Simulation summary

- dissociative (e,2e) reaction of gas-phase ZrClBr2 leading to neutral ZrClBr and the Br⁺ ion: r2SCAN-D4//ωB97X-D3(BJ) (remark: not checked against measurements) thermochemical threshold energy at 0 K 16.45 eV
- gas-phase negative ion formation via e⁻ + MoFCl4 → MoFCl3⁻ + Cl: B2GP-PLYP-D3(BJ)//ωB97X-D3(BJ) (remark: not checked against measurements) thermochemical threshold energy at 0 K -0.35 eV
- dissociative (e,2e) reaction of gas-phase CrO2Cl2 leading to neutral CrOCl2 and the O⁺ ion: PBE0-D3(BJ)//ωB97X-D3(BJ) (remark: not checked against measurements; the double hybrid and the other functionals disagree) thermochemical threshold energy at 0 K 17.37 eV
- gas-phase dissociative electron attachment e⁻ + GaMe2(OiPr) → GaMe(OiPr) + CH3⁻: B2GP-PLYP-D3(BJ)//ωB97X-D3(BJ) (remark: not checked against measurements) thermochemical threshold energy at 0 K 3.19 eV
- dissociative (e,2e) reaction of gas-phase Hf(O)H2 leading to neutral HfH2 and the O⁺ ion: ωB97M-V//ωB97X-D3(BJ) (remark: not checked against measurements; spin-contaminated) thermochemical threshold energy at 0 K 21.58 eV
- the gas-phase dissociative ionization e⁻ + BaCl → Ba + Cl⁺ + 2 e⁻: r2SCAN-D4//ωB97X-D3(BJ) (remark: not checked against measurements) thermochemical threshold energy at 0 K 18.07 eV
- gas-phase dissociative electron attachment e⁻ + Ta(O)Me2 → TaMe2⁻ + O: B2GP-PLYP-D3(BJ)//ωB97X-D3(BJ) (remark: not checked against measurements; a ground state's spin is unsure; spin-contaminated) thermochemical threshold energy at 0 K 8.03 eV
- gas-phase dissociative electron attachment e⁻ + ZrF4(OMe2) → ZrF3(OMe2) + F⁻: PBE0-D3(BJ)//ωB97X-D3(BJ) (remark: not checked against measurements) thermochemical threshold energy at 0 K 3.39 eV
- gas-phase DEA reaction SnCl4(NH3) + e⁻ → SnCl3(NH3) + Cl⁻: PBE0-D3(BJ)//ωB97X-D3(BJ) (remark: not checked against measurements) thermochemical threshold energy at 0 K -0.20 eV
- the gas-phase ion-pair formation e⁻ + GeMe(NH2)2 → GeMe(NH2)⁺ + NH2⁻ + e⁻: ωB97M-V//ωB97X-D3(BJ) (remark: not checked against measurements) thermochemical threshold energy at 0 K 9.32 eV
- the gas-phase dissociative electron attachment e⁻ + AlMe(NHMe) → Al(NHMe) + CH3⁻: PBE0-D3(BJ)//ωB97X-D3(BJ) (remark: not checked against measurements) thermochemical threshold energy at 0 K 1.86 eV
- gas-phase ion-pair dissociation e⁻ + AlCl(OH)2 → Al(OH)2⁺ + Cl⁻ + e⁻: ωB97M-V//ωB97X-D3(BJ) (remark: not checked against measurements; a structure keeps a stray imaginary mode) thermochemical threshold energy at 0 K 8.74 eV